DFT results

The etch step (*Si)3Si• + COF2(g) → (*Si)3SiF + COF(g) (the dangling bond taking F from COF2) on Si(111):H (1 H per top Si) (cell area 1.15 nm²) was studied in r2SCAN+rVV10, where its length of the new Si-F bond in the product equals 1.62 Å.
The etch step (*O)3Si(OH) + HF(g) + H2O(g) → (*O)2SiF(OH) + *OH + H2O(g) (HF breaking the Si-O back bond, with H2O as the proton's relay) on amorphous SiO2 with a surface concentration of 1.4 free –OH sites/nm² (reaction site: Si, initial bonds to O: 1.62, 1.63, 1.65 and 1.66 Å, bond broken: 1.66 Å, cell area: 1.45 nm²) was studied in r2SCAN+rVV10 (remark: one patch of a glass that a learned potential made; one site of one small amorphous model; other bonds change too; the surface is metastable, as it has a lower form), where its length of the new Si-F bond in the product equals 1.59 Å and its length of the new O-H bond in the product equals 0.96 Å.
The etch step (*N)2(*NH)SiF + HF(g) → (*N)(*NH)SiF2 + *NH (HF breaking the Si-N back bond (to *N), with a neighbouring group of the surface as the proton's relay) on β-Si3N4(0001) surface with 6.0 NH2 and 6.0 NH groups per nm² (1.50 nm² supercell) was studied in r2SCAN+rVV10, where its length of the new Si-F bond in the product equals 1.60 Å, its length of the new N-H bond in the product (shorter of two) equals 1.01 Å and its length of the new N-H bond in the product (longer of two) equals 1.01 Å.